DFT results

## cubic GaAs in F-43m, Frank partial of vacancy type, partial with b = 1/3⟨111⟩ bounding a (111) stacking fault, ξ ∥ ⟨110⟩, lowest-energy core of those found, dipole supercell with cores 18 Å apart
DFT (r2SCAN) results
remark: not checked against measurements
shortest Ga-As bond length at the Ga core: 2.38 Å
d_max(Ga–As) at the Ga core: 2.72 Å
length of the shortest gallium-gallium bond at the Ga core: 2.40 Å
maximum Ga–Ga bond length at the Ga core: 2.47 Å